| compound | space group | functional | result |
|---|---|---|---|
| monoclinic Co2Ni2Pt3 | C2/m, monoclinic | r²SCAN | nearest neighbours (Co–Co) 2.39 Å; nearest neighbours (Co–Ni) 2.40 Å; nearest neighbours (Co–Pt) 2.60 Å; nearest neighbours (Ni–Pt) 2.61 Å |
| tetragonal Sr2PdZn3Sn4 | P-4m2, tetragonal | r²SCAN | colour CIELAB (L*) 77; colour CIELAB (a*) -4; colour CIELAB (b*) -3; colour CIELAB (C*) 5 |
| orthorhombic HfTi2Se | Cmcm, orthorhombic | r²SCAN | interband ε2 (0.5 eV) 58; interband ε2 (0.75 eV) 48; interband ε2 (1 eV) 42; interband ε2 (1.25 eV) 31; interband ε2 (1.5 eV) 28; interband ε2 (2 eV) 21 |
| orthorhombic La4YSc | Cmmm, orthorhombic | r²SCAN | volume 35.1 Å³ per atom |